LiTcO4·3H2O [P6_3mc] / r2SCAN+rVV10 / minimum oxygen–hydrogen bond distance d_min: 0.97 Å / minimum technetium–oxygen bond distance d_min: 1.70 Å / minimum lithium–oxygen bond distance d_min: 2.11 Å
LuAP [R-3c] / r²SCAN / minimum aluminum–oxygen bond distance d_min: 1.89 Å / minimum lutetium–oxygen bond distance d_min: 2.18 Å
chenite Pb4CuS2O14H6 / r²SCAN / minimum hydrogen–oxygen bond distance d_min: 0.97 Å / minimum sulfur–oxygen bond distance d_min: 1.48 Å / minimum copper–oxygen bond distance d_min: 1.94 Å / minimum lead–oxygen bond distance d_min: 2.37 Å
V4Ca6BaO17 [R-3m] / r²SCAN / minimum vanadium–oxygen bond distance d_min: 1.69 Å / minimum calcium–oxygen bond distance d_min: 2.33 Å / minimum barium–oxygen bond distance d_min: 2.82 Å